Simulation summary

crystal & space group & case & method & remark & result \\
\hline
tetragonal HfZrCu$_6$B (hafnium zirconium copper boride) & P4mm, No. 99 & - & SevenNet-0 (machine-learned potential) & - & frequency of the lowest Γ-point optical mode (negative values denote imaginary frequencies) 65.67 cm⁻¹ \\
tetragonal KLi$_2$BN$_2$ & I4/mmm, No. 139 & (110) biaxial strain, ε = +1.5% & LDA & - & frequency of the lowest Γ-point optical mode (negative values denote imaginary frequencies) 87.73 cm⁻¹; mean high-frequency relative permittivity 3.610 \\
tetragonal Ga$_2$PSb & P$\bar{4}$m2, No. 115 & (001) biaxial strain, ε = +3% & PET-OMAD-S (machine-learned potential) & - & frequency of the lowest Γ-point optical mode (negative values denote imaginary frequencies) 73.80 cm⁻¹ \\
hexagonal Ti$_2$MoC$_2$Si & P6$_3$mc, No. 186 & - & PET-MAD-S 1.6 (machine-learned potential) & - & frequency of the lowest Γ-point optical mode (negative values denote imaginary frequencies) 79.85 cm⁻¹ \\
WRe & Cmmm & -2% biaxial strain in the (100) plane & PBEsol & doubtful: differences from other cells or methods may come from unequal k-meshes, smearings or other settings & frequency of the lowest Γ-point optical mode (negative values denote imaginary frequencies) 112.5 cm⁻¹ \\
orthorhombic SnSi$_3$ (tin silicide) & Fmm2, No. 42 & (010) biaxial strain, ε = +0.75% & GFN1-xTB (tight binding) & - & frequency of the lowest Γ-point optical mode (negative values denote imaginary frequencies) 75.97 cm⁻¹ \\
InAl2 & I4/mmm & at 4 GPa & PBE & - & frequency of the lowest Γ-point optical mode (negative values denote imaginary frequencies) 66.36 cm⁻¹ \\
CsKMnF4 & I4mm & - & CHGNet 0.3.0+D3(BJ) (machine-learned potential) & - & frequency of the lowest Γ-point optical mode (negative values denote imaginary frequencies) 53.16 cm⁻¹ \\
hexagonal yttrium disilicide & - & +3% equibiaxial strain in (0001), other strain components zero & LDA & - & frequency of the lowest Γ-point optical mode (negative values denote imaginary frequencies) 133.8 cm⁻¹ \\
trigonal Ge$_5$Si$_3$ & P3m1, No. 156 & ε_[1$\bar{1}$00] = +2.4%, uniaxial & PET-MAD-S 1.6 (machine-learned potential) & - & frequency of the lowest Γ-point optical mode (negative values denote imaginary frequencies) 53.74 cm⁻¹ \\
NbSi5C5Sn & Pm & - & SevenNet-l3i5 (machine-learned potential) & - & frequency of the lowest Γ-point optical mode (negative values denote imaginary frequencies) 57.14 cm⁻¹ \\
cubic antiperovskite Ca$_3$SnO & - & (001) biaxial strain, ε = +0.75% & PBEsol & - & frequency of the lowest Γ-point optical mode (negative values denote imaginary frequencies) 113.3 cm⁻¹ \\
monoclinic SnGeSiN$_4$ & Pm, No. 6 & - & PET-OMAD-S (machine-learned potential) & - & frequency of the lowest Γ-point optical mode (negative values denote imaginary frequencies) 75.51 cm⁻¹ \\
trigonal InGaSeTe & P$\bar{3}$m1, No. 164 & +2% equibiaxial strain in (0001), other strain components zero & r2SCAN+rVV10 & - & frequency of the lowest Γ-point optical mode (negative values denote imaginary frequencies) 22.51 cm⁻¹ \\
Cd3Mn2Te5 & R-3m & - & PBEsol & not the ground state & frequency of the lowest Γ-point optical mode (negative values denote imaginary frequencies) 27.07 cm⁻¹ \\
MoN & P63/mmc & +2% biaxial strain in the (0001) plane, other dimensions held & LDA & - & frequency of the lowest Γ-point optical mode (negative values denote imaginary frequencies) 110.3 cm⁻¹ \\
orthorhombic tungsten tetraboride (WB$_4$) & Immm, No. 71 & cell parameters taken from CrB$_4$ & PET-OMat-S (machine-learned potential) & - & frequency of the lowest Γ-point optical mode (negative values denote imaginary frequencies) 453.3 cm⁻¹ \\
tetragonal InGaN$_2$ (indium gallium nitride) & P$\bar{4}$m2, No. 115 & - & GFN1-xTB (tight binding) & - & frequency of the lowest Γ-point optical mode (negative values denote imaginary frequencies) 103.1 cm⁻¹ \\
hexagonal Zr$_3$Co$_3$Ge$_2$Si & P$\bar{6}$, No. 174 & - & MACE-MPA-0 (machine-learned potential) & - & frequency of the lowest Γ-point optical mode (negative values denote imaginary frequencies) 95.33 cm⁻¹ \\
tetragonal Sr$_2$TiZrSe$_6$ (strontium titanium zirconium selenide) & P4/mmm, No. 123 & - & MACE-MPA-0 (machine-learned potential) & - & frequency of the lowest Γ-point optical mode (negative values denote imaginary frequencies) -109.4 cm⁻¹ \\
trigonal Sc$_2$InAlN$_4$ (scandium indium aluminum nitride) & P3m1, No. 156 & - & PET-OMat-S (machine-learned potential) & - & frequency of the lowest Γ-point optical mode (negative values denote imaginary frequencies) 84.66 cm⁻¹ \\
L12 MnPt$_3$ & - & - & MACE-MPA-0 (machine-learned potential) & - & frequency of the lowest Γ-point optical mode (negative values denote imaginary frequencies) 113.9 cm⁻¹ \\
rhombohedral Sc$_2$InGaO$_6$ (scandium indium gallium oxide) & R3, No. 146 & - & SevenNet-l3i5 (machine-learned potential) & - & frequency of the lowest Γ-point optical mode (negative values denote imaginary frequencies) 140.3 cm⁻¹ \\
hexagonal Cr$_6$GaBi intermetallic & P$\bar{6}$m2, No. 187 & - & SevenNet-0 (machine-learned potential) & - & frequency of the lowest Γ-point optical mode (negative values denote imaginary frequencies) 59.31 cm⁻¹ \\
tetragonal Hg$_2$SSe & P$\bar{4}$m2, No. 115 & (001) biaxial strain, ε = -0.5% & PBE & - & frequency of the lowest Γ-point optical mode (negative values denote imaginary frequencies) 19.73 cm⁻¹ \\
indium nitride (InN) & - & - & PW91 & - & frequency of the lowest Γ-point optical mode (negative values denote imaginary frequencies) 82.93 cm⁻¹ \\
dhcp copper & - & - & LDA & - & frequency of the lowest Γ-point optical mode (negative values denote imaginary frequencies) 85.60 cm⁻¹ \\
trigonal CrMoN$_2$ (chromium molybdenum nitride) & P$\bar{3}$m1, No. 164 & - & PBEsol & - & frequency of the lowest Γ-point optical mode (negative values denote imaginary frequencies) 183.8 cm⁻¹ \\
PdPtSe2S2 & - & sheet, +0.75% uniaxial strain along a shortest lattice vector & PET-OMAD-S+D3(BJ) (machine-learned potential) & - & frequency of the lowest Γ-point optical mode (negative values denote imaginary frequencies) 95.03 cm⁻¹ \\
orthorhombic CrMnO$_4$ (chromium manganese oxide) & Cmmm, No. 65 & - & PET-OMat-S (machine-learned potential) & - & frequency of the lowest Γ-point optical mode (negative values denote imaginary frequencies) 82.77 cm⁻¹ \\
hexagonal WCrSe$_4$ (tungsten chromium selenide) & P$\bar{6}$m2, No. 187 & - & rev-vdW-DF2 & - & frequency of the lowest Γ-point optical mode (negative values denote imaginary frequencies) 23.75 cm⁻¹ \\
In4Al4P4Sb3As & R3m & -1% biaxial strain in the (0001) plane & PET-MAD-S 1.6 (machine-learned potential) & - & frequency of the lowest Γ-point optical mode (negative values denote imaginary frequencies) 39.67 cm⁻¹ \\